Calculated properties

| Crystal | Symmetry | Theory | Energy separation between the two highest valence bands [eV] |
|---|---|---|---|
| CrZr6I12 | R-3 | r²SCAN+rVV10 | 0.00 |
| LiZrIrPb | F-43m | r2SCAN meta-GGA | 0.00 |
| YAgS2 | Pnma | r2SCAN meta-GGA | 0.09 |
| Er2MgSe4 | Fd-3m | r²SCAN+rVV10 | 0.00 |
| half-Heusler NbIrGe | - | r2SCAN meta-GGA | 0.00 |
| MgGaAlO4 | Imma | r2SCAN meta-GGA | 0.14 |
| KNbI3Cl3 | R3m | r²SCAN+rVV10 | 0.00 |
| KLi2PS4 | I-42m | r2SCAN meta-GGA | 0.01 |